| formula | space group | case | method | remark | result |
|---|---|---|---|---|---|
| Ni(CH2CHCH2)Cp adsorbed on Al/Ni-terminated NiAl(110) precovered with 12.8 Al per nm² | - | surface cell area 0.94 nm² | rev-vdW-DF2 | - | d_min(Ni–Al), adsorbate Ni to surface Al 2.29 Å; d_min(C–Al), adsorbate C to surface Al 2.08 Å |
| amorphous In-Zn-O with In:Zn = 5:1 | - | O atom (neighbours In at 2.14 Å (which has 5 O), In at 2.18 Å (6 O), In at 2.18 Å (6 O), In at 2.37 Å (6 O); 3.35 Å from the defect) at an O vacancy (charge +2; the missing O was bonded to 2 In and 1 Zn; nearest metals Zn at 2.1 Å, In at 2.5 Å, In at 2.5 Å, Zn at 2.6 Å and In at 3.4 Å) | r²SCAN with a full core hole | such values missed their lab check; a learned potential made the glass | O K-edge onset energy relative to that of the same atom in the defect-free cell -0.04 eV; O K-edge absorption centroid shift relative to the same atom without the defect -0.19 eV |
| transition state for the gas-phase ligand-exchange reaction TaH2Cl3 + SiH4 → TaH3Cl2 + SiH3Cl | - | on the singlet potential energy surface | ωB97X-D3(BJ) | - | incipient Si–Cl bond distance 2.28 Å; Mayer bond order of the incipient Si···Cl bond 0.69 |
| hydroxylated α-cristobalite SiO2(101) (single silanols, 4.9 OH/nm²) | - | C atom (bonded to H and 3 C; one of 3 alike) of intact adsorbed Al(iBu)3, areal coverage of 0.61 per square nanometer | HSE06 ΔSCF on r²SCAN+rVV10 geometries | not checked against measurements | core-level C 1s binding-energy shift (relative to C bonded to H and 3 C in gaseous Al(iBu)3) -0.64 eV |
| reaction Ru(CH2CHCHCH2)(PhEt)* → Ru(CH2CHCHCH2)* + PhEt* on Ru(0001) precovered with 7.5 NH per nm² | - | 1.59 nm² cell, PhEt: ethylbenzene | harmonic transition-state theory on RPBE//rev-vdW-DF2 | the layer has a lower arrangement that the search missed; the saddle has no imaginary mode on a rigid slab; may be too fast, as any rise to the separated fragments isn't counted | log10 of the reactive sticking probability at 300 °C, assuming no blocking by the layer -23.3 |
| Mg/H/Ge(100)-(2×1) (single Mg adatom, one H per dimer atom) | - | - | transition-state theory on HSE06//r²SCAN+rVV10 with r²SCAN+rVV10's prefactor | the same calculation in r2SCAN+rVV10 missed its lab check on barriers; only a scale, as the barrier is under 3 kT | single-path hopping rate in the most favorable direction at 100 °C 2.1e+11 s⁻¹; single-path hopping rate in the most favorable direction at 250 °C 4.9e+11 s⁻¹; single-path hopping rate in the most favorable direction at 400 °C 7.9e+11 s⁻¹ |
| the gas-phase protolysis InCl3 + HN(CH3)2 → In(N(CH3)2)Cl2 + HCl | - | - | ωB97X-D3(BJ) | - | entropy of reaction at 298 K and 1 bar -14.0 J/(mol K); ΔZPE_rxn -13.6 kJ/mol |
| diamond cubic Si | Fd-3m | Au on Si's site next to interstitial O, net spin 0 μB at charge +1 and 1 μB at charge 0 | r²SCAN + one-dimensional multiphonon theory with HSE06 coupling | such values missed their lab check badly, and real capture can be far faster | σ_p (direct multiphonon, 300 K, q = 0) 1.3e-14 cm² |
| an O vacancy in amorphous Ga-Zn oxide (Ga:Zn = 5:1) | - | 174-atom sample no. 4 | r2SCAN meta-GGA | a learned potential made the glass; not checked against measurements; the RPA puts such levels lower in energy | depth of the thermodynamic transition level ε(+2/0) below the CBM, using the most stable site for each charge 0.34 eV |
| short-circuited capacitor of tetragonal P4mm PbZr0.5Ti0.5O3(001) with Rh-terminated RhAl(001) electrodes | - | 16 cation planes thick, ending in (Zr,Ti)O2 below and PbO above, ordered alloy, CsCl-type RhAl strained to fit the film, abrupt single-domain model, at the bottom electrode | r²SCAN+rVV10 | this method missed its lab check; the electrode is strained by up to 5.2%; a band edge is near the Fermi level in r2SCAN+rVV10, so carriers may spill into the film; includes any change in the interface's bonding | electron barrier change ΔΦ_n upon polarization switching (away from the electrode minus toward it) 1.54 eV; effective screening length λ 0.091 Å |
| tetragonal GaAlSb2 | P-4m2 | calcium on the aluminum site (Ca_{Al}), ordered phase of the alloy, optimal growth conditions for incorporation, chemical potentials of -2.25 eV (Ca) and -0.48 eV (Al) relative to their elemental references | r²SCAN+rVV10 with HSE06 band edges | not checked against measurements | E_form at the VBM (q = 0) 2.58 eV; E_form at the VBM (q = -1) 2.66 eV; defect formation enthalpy with the Fermi energy at midgap 2.11 eV |
| a-Ta2O5 with OH coverage of 4.7 nm⁻² | - | Ti atom (in C6H15O3Ti; bonded to 3 O, and to 3 O of the surface) of the adsorbed product of the step O-Ti(OiPr)3* + H2O → O-Ti(OH)(OiPr)2* + iPrOH (earlier: Ti(OiPr)4 binds at O-H and loses OiPr as iPrOH), areal coverage of 0.79 per square nanometer | PBEsol ΔSCF on r²SCAN+rVV10 geometries | not checked against measurements; one small patch, and a learned potential made the glass; the surface is metastable, as it has a lower form; the product may have lower forms; less sure for a transition metal in a compound | core-level Ti 2p3/2 binding-energy shift (relative to Ti bonded to 4 O in gaseous Ti(OiPr)4) -0.14 eV |
| gaseous BaS | - | name: barium monosulfide | G0W0@ωB97X-D3(BJ)//ωB97X-D3(BJ) | not checked against measurements | E_B of occupied level 2 (numbered from the HOMO, degenerate levels grouped) 6.0 eV; E_B of occupied level 3 (numbered from the HOMO, degenerate levels grouped) 15.7 eV |
| hexagonal tantalum diboride (TaB2) | P6/mmm | antimony interstitial (Sb_{i}) | r2SCAN meta-GGA | not checked against measurements; the ideal crystal is unstable in this method | Sb defect formation energy (reference: elemental bulk Sb) 14.41 eV |
| gaseous n-C5H12 | - | name: pentane | binary-encounter-Bethe (BEB) theory on G0W0 levels//ωB97X-D3(BJ) | this method missed its lab check | σ_max (total electron-impact ionization) 15.0 Å² |
| monoclinic zirconia | - | nitrogen on the oxygen site paired with lanthanum on the zirconium site (N_{O}–La_{Zr}), charge -1, spin 1/2, on the O site with 4 Zr at a mean 2.21 Å, about C1 symmetry, nucleus: Zr with 6 O at 2.06 to 2.26 Å and 1 N at 2.28 Å, 2.28 Å from the atom with the most spin | r²SCAN on HSE06 geometries | this charge is never the stable one | ⁹¹Zr quadrupole coupling constant C_Q -17.7 MHz; net spin within the atom's Voronoi cell -0.006 electrons |
| CoSi2 | Fm-3m | cleavage through a sheet of interstitial O in the (111) plane, fluorite-type structure, 2.05 O per nm² or 1 per 4 primitive cells of the plane, neutral cell, cut between atomic planes 1.53 Å apart, with Si outermost on both sides | RPBE on rescaled r²SCAN geometries | not checked against measurements | rigid ΔW_sep per O atom (doped minus pure crystal) 0.05 eV; rigid-block cohesive strength estimated at the separation of maximum traction in r2SCAN 25.5 GPa; relative change in cohesive strength vs. the pure crystal (estimated at the r2SCAN peak-stress separation) 1.2 % |
| amorphous multicomponent oxide with In, Ga and Zn cations in a mole ratio of 2:3:1 | - | Ga atom (bonded to 4 O; 3.65 Å from the defect) at interstitial H (charge -1; as H on metal; nearest metals In at 1.9 Å, In at 2.0 Å, Ga at 3.0 Å, Ga at 3.2 Å and In at 3.4 Å) | HSE06 on r²SCAN geometries | such values missed their lab check; a learned potential made the glass; the structure isn't a minimum in HSE06; usually not the lowest form at this charge | ⁷¹Ga quadrupolar coupling constant C_Q 13.2 MHz |
| wurtzite aluminum nitride | P63mc | titanium on the aluminum site (Ti_{Al}), charge -1, spin 1, about C3v symmetry, nucleus: Al with 4 N at 1.89 to 1.93 Å, 4.73 Å from the atom with the most spin | PBEsol on HSE06 geometries | - | ²⁷Al quadrupolar coupling constant 2.55 MHz; net spin within the atom's Voronoi cell 0.003 electrons |
| reaction Ni(cyclo[C(CHCH3)CHCHCHCH])* → Ni* + cyclo[C(CHCH3)CHCHCHCH]* on Ni/Si-terminated NiSi(010) (axes b < a < c) | - | - | r²SCAN+rVV10//rev-vdW-DF2 | the same calculation in rev-vdW-DF2 missed its lab check; a bond is so stretched that an adsorbate may be little more than its pieces; the barrier may be far too high, as the path may not begin at the reactant's lowest pose; the path may not begin at the reactant's pose | activation barrier relative to the adsorbed reactant 1.06 eV |
| wurtzite AlN with 8.33% Sb on the cation sublattice | - | cell relaxed to zero stress, single Al44Sb4N48 SQS, all units switched together via the layered hexagonal phase | DFT (PBEsol) | not checked against measurements; an electronic state is unsure | relative energy of the reversed state (initial state = 0, dopants not redistributed) -0.7 meV per formula unit |
| SiH3Cl adsorbed on a MnP-type RhSi(011) slab (axes b < a < c), Si-terminated and precovered with 20.2 Rh per nm² | - | surface cell area 1.58 nm² | optB88-vdW//rev-vdW-DF2 | the same calculation in rev-vdW-DF2 missed its lab check on clean surfaces; an adsorbed state may be short-lived; it may split as it lands | ΔE_ads (negative for stable adsorption) -0.71 eV |
| amorphous Ga-Zn-O with Ga:Zn = 1:5 | - | O atom (bonded to 1 Ga and 3 Zn; 3.49 Å from the defect) at interstitial H (charge -1; as a hydroxyl; nearest metals Zn at 2.5 Å, Zn at 2.5 Å, Zn at 2.8 Å, Zn at 2.9 Å and Ga at 3.0 Å) | HSE06 on r²SCAN geometries | such values missed their lab check; a learned potential made the glass; metals trap two of the electrons, and in HSE06 such forms are almost never as stable as charge +1; includes a lasting rearrangement of the glass; the sign means little, as η is near 1 | ¹⁷O QCC (C_Q) -1.74 MHz |
| monoclinic hafnium oxide | - | copper interstitial paired with lanthanum on the hafnium site (Cu_{i}–La_{Hf}), N↑ − N↓ equivalent to 0 μB at q = 0 and 1 μB at q = -1, higher-lying local minimum at q = 0 | r2SCAN meta-GGA | one charge is never the lowest (negative U); the host also self-traps holes; from an extrapolated curve; such barriers missed their lab check, and real ones can be far lower | Marcus activation energy for hole capture by the defect in charge state -1 2.43 eV |
| 2H-molybdenum diselenide | P63/mmc | iodine on the selenium site (I_{Se}) | r²SCAN+rVV10 with HSE06 band edges | not converged with the cell's size; a charge may not be stable; this method missed its lab check | trap level E_t − E_v (0/1-) 1.30 eV; trap depth E_c − E_t (0/1-) 0.09 eV |
| Ir(111) surface with a (2×2) overlayer of O in fcc hollows at 0.25 ML coverage | - | gain peak (mostly the O-H stretch of weakly hydrogen-bonded OH bonded to two Ir) in the infrared difference spectrum (after less before, reacting groups only, field normal to the surface, 20 cm-1 line width) of the step Ru(EtCp)2 → C14H17Ru* + H* (Ru(EtCp)2 dissociates at a C-H bond of an ethyl's CH3), cell area 1.0 nm² | r²SCAN+rVV10 | such values missed their lab check in r2SCAN+rVV10; the product may have lower forms | harm. freq. 3622 cm^-1 |
| bare amorphous InGaZnO4 | - | C atom (in C4H12HfN2; bonded to 3 H and N; one of 4 alike) of the adsorbed product of the step Hf(NMe2)3* → Hf(NMe2)2* + NMe2* (earlier: Hf(NMe2)4 dissociates at its bond to NMe2), coverage 0.86 per nm² | r²SCAN ΔSCF on r²SCAN+rVV10 geometries | its lab check passed, but had no case like this; one small patch, and a learned potential made the glass; the product may have lower forms | BE(C 1s) relative to E_vac of the surface prior to adsorption (single-line experimental calibration) 291.09 eV |
| an extra Sn atom in amorphous Ta39Al14N47 | - | relaxed from the largest voids, mean over sites | RPBE on r²SCAN geometries | the same calculation in r2SCAN missed its lab check; a learned potential made the glass; single hops understate the barrier to diffusion | lowest single-hop migration barrier 1.83 eV; E_sol(TS) of the lowest-barrier hop, ref. bulk Sn 4.39 eV |
| C dangling bond (backed by three C, a C on a Si site of the top layer) with added S near the interface of SiO2 on the polar faces of 4H-SiC (model 4) | - | 4H-SiC(0001) Si-face/SiO2, interface no. 1, 1.1 Å on the semiconductor side | r2SCAN meta-GGA | one site in one model; the site was built around H, so may be tight; a lower structure may be missing; its depth differs with its charge; not checked against measurements | E_bind of S (isolated-atom reference, positive = stable against loss of the atom), same charge 0 with and without the atom 2.17 eV; E_bind of S (isolated-atom reference, positive = stable against loss of the atom), same charge -1 with and without the atom 3.31 eV; energy gained on binding a free S atom with the Fermi level at the top of the 4H-SiC valence band 1.12 eV; energy gain on capture of a neutral S atom from vacuum (Fermi level at the centre of the 4H-SiC gap, positive if exothermic) 2.17 eV; sulfur binding energy referenced to the isolated atom in the n-type limit (Fermi energy at the CBM of 4H-SiC, positive if favorable) 3.04 eV |
| gaseous RuO2Cl2 | - | name: dichlorodioxoruthenium | binary-encounter-Bethe (BEB) theory on Hartree-Fock orbitals with an ωB97M-V threshold | not checked against measurements; its ionization threshold is unsure | k_iz (Maxwellian, T_e = 2 eV) 1.3e-16 m³/s; k_iz (Maxwellian, T_e = 3 eV) 1.4e-15 m³/s; k_iz (Maxwellian, T_e = 5 eV) 1.1e-14 m³/s |
| bilayer of GaSe-type GaInS2 (S-In-Ga-S from the bottom) on SnS2 in AbC AbbA stacking | - | stacking listed bottom to top, anions in uppercase, layers strained to a common in-plane lattice constant | HSE06 on r²SCAN+rVV10 geometries | not checked against measurements | valence band maximum with respect to the top-side vacuum level, at 0.28 of the Γ→K distance -6.616 eV; layer-projected weight of the valence band maximum (VBM) on layer 1 from the bottom 14 %; layer-projected weight of the valence band maximum (VBM) on layer 2 from the bottom 86 %; E_CBM at M w.r.t. the vacuum above the top surface -4.550 eV; CBM weight on layer 1 from the bottom 97 %; CBM weight on layer 2 from the bottom 3 % |
| clean rutile TiO2(110) slab | - | ordered monolayer of the thiol C6H5F9S (R-SH → RS* + H*, R = 1H,1H,2H,2H-perfluorohexyl, H* on a surface anion), packing density 2.61 molecules/nm², 1 per supercell | BEEF-vdW on rev-vdW-DF2 geometries | this kind of calculation missed its lab check; sensitive to the slab's thickness; such changes were mostly too negative | coating-induced work function change Δφ from the vacuum level shift under flat-band conditions 0.24 eV |